{"compound": "SrWNiP2", "space_group": "I-4m2, No. 119", "method": "r²SCAN", "CIELAB lightness L*": 72, "a*": -2, "CIELAB b*": 5, "CIELAB chroma C*": 6}
{"compound": "MgAuZn2", "space_group": "Pmmn, No. 59", "method": "r²SCAN", "NN Au–Zn separation [Å]": 2.73, "NN Mg–Au separation [Å]": 2.76}
{"compound": "C6H6AgBF4N4", "space_group": "Pc, No. 7", "method": "r²SCAN+rVV10", "C11 [GPa]": 39.2, "C12 [GPa]": 6.3, "C13 [GPa]": 24.3, "C22 [GPa]": 28.6, "C23 [GPa]": 6.6, "C33 [GPa]": 25.2}
{"compound": "Sc2ZnAl3", "space_group": "Fmmm", "method": "r²SCAN", "CIELAB lightness L*": 75, "a*": 2, "CIELAB b*": 5, "CIELAB chroma C*": 6}
{"compound": "Ca2YTe3", "space_group": "Immm, No. 71", "method": "r²SCAN+rVV10", "ε2^inter(0.5 eV)": 0.74, "ε2^inter(0.75 eV)": 0.34, "ε2^inter(1 eV)": 3.0, "ε2^inter(1.25 eV)": 1.2, "ε2^inter(1.5 eV)": 0.77, "ε2^inter(2 eV)": 0.69}
{"compound": "Pd9PtIn2", "space_group": "P4/mmm, No. 123", "method": "r²SCAN", "number of electrons in occupied 5p states per In atom": 1.9, "occupied In 5p band center relative to the Fermi level [eV]": -3.69}
{"compound": "LiSc2TaO6", "space_group": "R3", "method": "r²SCAN", "formation energy relative to the convex hull [meV/atom]": 44, "crystal binding energy relative to isolated atoms [eV per atom]": 6.82, "density ρ [g/cm³]": 5.38, "formation energy with SOC [eV per atom]": -3.357}
{"compound": "LiScSiO4", "space_group": "Pnma, No. 62", "method": "HSE06", "calculated smallest direct gap [eV]": 6.65, "calculated Eg (with SOC) [eV]": 6.65}
{"compound": "SrPd4In2Ga", "space_group": "R-3m, No. 166", "method": "r²SCAN", "width of the energy range where the principal components of Re ε differ in sign [eV]": 0.00, "mean imaginary part of the interband dielectric function from 800 to 2500 nm": 21}
{"compound": "Li6Gd2UN6", "space_group": "P-31m", "method": "r²SCAN", "ratio of bulk modulus to shear modulus": 1.55, "speed of longitudinal sound waves [km s⁻¹]": 5.80, "vt [km s⁻¹]": 3.41, "average speed of sound [km s⁻¹]": 3.78, "Debye temperature (ΘD) [K]": 498, "minimum phonon thermal conductivity [W/(m K)]": 1.4}
{"compound": "B2 LuHg", "method": "r²SCAN", "unscreened intraband plasma energy [eV]": 5.53, "energy of the lowest-lying plasmon [eV]": 12.85, "solar-weighted absorptance of an optically thick sample [%]": 43, "visible light transmittance of a 10 nm film [%]": 25, "mean imaginary part of the interband dielectric function from 800 to 2500 nm": 13}
{"compound": "Na4Be3O5", "space_group": "C2/c, No. 15", "method": "r²SCAN + SOC", "r2SCAN gap with SOC [eV]": 4.03}
{"compound": "LaIr2Si", "space_group": "Cmcm, No. 63", "method": "r²SCAN", "partial DOS of La 5d states at EF per eV and La atom": 0.33, "partial DOS of La 4f states at EF per eV and La atom": 0.060, "partial DOS of Ir 5d states at EF per eV and Ir atom": 0.34, "partial DOS of Si 3p states at EF per eV and Si atom": 0.19}
{"compound": "AgRuF6", "space_group": "P-31c, No. 163", "method": "r²SCAN shifted to the HSE06 gap", "calculated excess of the optical onset over the energy gap [eV]": 0.01, "direct absorption edge (α = 10 μm⁻¹) [eV]": 2.10, "direct-transition absorption coefficient α(589 nm) [per μm]": 11, "maximum theoretical PV efficiency for a 0.5-micrometer-thick absorber (direct absorption only) [%]": 17.9}
{"compound": "Y2CuInSe4", "space_group": "Cmcm, No. 63", "method": "r²SCAN+rVV10", "C11 [GPa]": 102, "C12 [GPa]": 36.5, "C13 [GPa]": 27.0, "C22 [GPa]": 75.8, "C23 [GPa]": 39.2, "C33 [GPa]": 90.7}
{"compound": "NbVO5", "space_group": "Pnma", "method": "r²SCAN", "number of electrons in occupied 4d states per Nb atom": 2.4, "occupied Nb 4d band center relative to the valence band maximum [eV]": -3.72, "number of electrons in occupied 3d states per V atom": 2.9, "occupied V 3d band center relative to the valence band maximum [eV]": -3.27, "number of electrons in occupied 2p states per O atom": 4.8, "occupied O 2p band center relative to the valence band maximum [eV]": -2.29}